Simulation summary

- α-GaN, Sc$_\text{Ga}$-B$_\text{Ga}$ pair, charge +1, spin 1/2, about Cs symmetry, nucleus: Ga with 4 N at 1.92 to 2.03 Å, 5.22 Å from the atom with the most spin, mean of 2 alike: DFT-HSE06 (remark: the isotropic part lacks core polarization) ⁶⁹Ga principal hyperfine coupling constant (smallest in magnitude) -7.72 MHz, ⁶⁹Ga principal hyperfine coupling constant (second largest in magnitude) -10.2 MHz, principal value of A(⁶⁹Ga) with the greatest magnitude -10.3 MHz
- In-Zn-O in the amorphous phase (In:Zn at. ratio 1:3), O atom (bonded to 1 In and 3 Zn at 1.91 to 2.22 Å), pristine, quenched model 6: HSE06 on r2SCAN geometries (remark: such values missed their lab check; a learned potential made the glass) C_Q(¹⁷O) -2.64 MHz
- WF$_6$ on Si-terminated tetragonal WSi$_2$(112) with 4.8 CH$_3$ nm⁻² preadsorbed, periodic surface cell of 1.24 square nanometres: r2SCAN+rVV10//rev-vdW-DF2 (remark: the same calculation in rev-vdW-DF2 missed its lab check on clean surfaces; it binds differently on the clean surface) weakening of adsorption relative to the clean surface (positive if weaker) 0.91 eV
- the gas-phase dissociative electron attachment e⁻ + SeCl(NEt2) → Se(NEt2)⁻ + Cl: CCSD(T)//ωB97X-D3(BJ) (remark: not checked against measurements) 0 K thermochemical threshold energy 0.97 eV
- Mg$_3$CdTe$_4$ (#215), Y$_\text{Cd}$, alloy with ordered site occupancies: DD-RSH-CAM (remark: a lower state may be missing; a further charge may be stable; this method missed its lab check) q$_{max}$ (stable charge states) 1 e, minimum stable charge state -1 e
- AlAs (#216), [11$\bar{2}$] shear on (111) at fixed hydrostatic p = 8 GPa, other σ$_{ij}$ relaxed, σ and ε taken with respect to the unsheared state at p: DFT-r2SCAN bond distance r_Al–As (bond with the largest elongation, shear strain 0%) 2.387 Å, bond distance r_Al–As (bond with the largest elongation, shear strain 1.4%) 2.388 Å, bond distance r_Al–As (bond with the largest elongation, shear strain 3.5%) 2.391 Å, bond distance r_Al–As (bond with the largest elongation, shear strain 7%) 2.395 Å, bond distance r_Al–As (bond with the largest elongation, shear strain 10.5%) 2.399 Å, bond distance r_Al–As (bond with the largest elongation, shear strain 14%) 2.402 Å
- an α-In2Se3-type monolayer of AlInSe2Te (Se-Al-Te-In-Se from the bottom), relaxed from a polar start, fourfold metal below and sixfold above: HSE06 on r2SCAN+rVV10 geometries (remark: not checked against measurements; another form is lower than the polar one) calculated E$_g$ 0.57 eV
- Al(OH)$_2$(H$_2$O)–AsH$_2$ + H2O (aqueous Al–As cleavage, AlAs cluster model), neat H₂O, hydrolytic route, 3 added explicit H₂O: LC-ωPBE-D3(BJ)/SMD//B3LYP-D4 (remark: this method missed its lab check; in ωB97M-V/SMD it lies below a neighboring minimum, so is no barrier from that side; includes the metal's uptake of water; the metal may hold too few waters) G(TS2) − G(separated reactants) for H transfer at 25 °C 7.0 kJ/mol
- aqueous [Sr(C2HO4)(H2O)6]⁺, dodecahedral, singlet, ligand bound by 2 carboxyl O, protonated at carboxyl O; ligand, in any protonation state: oxalate: B3LYP-D4/C-PCM with no outer waters largest harmonic vibrational wave number ν̃ 3852 cm^-1
- Cu (#225), Mn-Cl complex formed by replacing two Cu atoms with one Mn and one Cl, 108-site cell, d$_{pair}$ = 4.44 Å, site-to-site distance 4.37 Å, 2 host neighbors in common: RPBE on rescaled r2SCAN geometries (remark: the same calculation in r2SCAN missed its lab check on indium's pairs in Cu and Ag) binding energy (positive for attraction) 0.029 eV
- an O vacancy with added NH near the interface of orthorhombic HfO2(100) on amorphous SiO2, 0.3 Å into the orthorhombic HfO2 from interface 1: DFT-r2SCAN (remark: one site in one model; a metastable level in HSE06; a nearby site is lower; a lower state of another sort isn't counted; includes a wider rearrangement of the stack; its depth differs with its charge; the same calculation in HSE06 missed its lab check) defect charge transition energy (+2/+1) above the valence band edge of orthorhombic HfO$_2$ 0.94 eV
- the aqueous cleavage of the Si-O bond of Si(C(CH3)3)(OH)2-OSiH3 (a cluster model of a low-k film or a silane's monolayer) by HF2⁻, 3 further explicit waters, etchant at 1 mol/L, associative path: ωB97M-V/SMD//B3LYP-D4 (remark: this method missed its lab check; the change with temperature is unreliable) Gibbs free energy barrier at 80 °C (largest rise from the reactants or any preceding minimum) 82.5 kJ/mol, log10 of the pseudo-first-order Eyring rate constant per bond in s⁻¹ at 80 °C and 1 mol/L etchant 0.7
- Si3N4 on the polar faces of Al0.25Ga0.75N, N atom (bonded to 3 Si at 1.70 to 1.77 Å; 5.2 Å from the defect's centre; 4.0 Å into the amorphous Si3N4 from the interface at the metal face (0001) of Al0.25Ga0.75N) at an N vacancy (charge -1; 1.2 Å into the amorphous Si3N4 from the interface at the metal face (0001) of Al0.25Ga0.75N) in a stack: HSE06 ΔSCF (remark: atoms' shifts narrowly missed their lab check; one small model of the interface) ΔBE (N 1s, same atom, with defect minus without) -0.32 eV
- Nb(110) with 7.3 F/nm² on the terrace, etch step *NbOF + *F → NbOF2(g) (the Nb is an adatom, and takes F from the terrace), in-plane supercell area: 1.23 nm2: rev-vdW-DF2//r2SCAN+rVV10 (remark: not checked against measurements; its electronic state is in doubt; the open-shell product is less sure) reaction energy of the product desorption step 3.83 eV
- Ru (#194), (0001) cleavage through a layer of substitutional Te on Ru sites, 3.95 Te atoms/nm² (1 per 4 primitive surface cells), charge-neutral supercell, cleaved between atomic layers 2.13 Å apart: DFT-r2SCAN energy per unit area to pull the two half-crystals rigidly apart by 2.2 Å 3.928 J m⁻², energy per unit area to pull the two halves far apart without relaxation 4.302 J m⁻²
- In-Ga-Zn oxide (amorphous, 3:2:1 metal atomic ratio), In atom (bonded to 5 O; 3.21 Å from the defect) at an O vacancy holding one H (charge +1; as H on metal; the missing O was bonded to 3 In; nearest metals In at 2.0 Å, In at 2.5 Å, In at 3.2 Å, In at 3.3 Å and Ga at 3.5 Å): HSE06 on r2SCAN geometries (remark: such values missed their lab check, which had only other elements; a learned potential made the glass) QCC C_Q for In-115 447 MHz